{"compound": "TlYSn2O6", "space_group": "#121", "method": "GGA-PBEsol", "atomic volume [Å3/atom]": 13.1}
{"compound": "ordered Hf0.75Zr0.25O2", "space_group": "#121", "method": "SevenNet-l3i5 (machine-learned potential)", "atomic volume [Å3/atom]": 11.4}